NbN in No. 187, rhodium at the niobium position, Δμi ≤ 0 and vacancy E_f ≥ 0 as the only bounds on the rich limits, no limits from other compounds
functional: r2SCAN
remark: not checked against measurements
Rh impurity formation energy in the Nb-rich limit, referenced to bulk Rh: 3.88 eV
Rh impurity formation energy in the N-rich limit, referenced to bulk Rh: 1.22 eV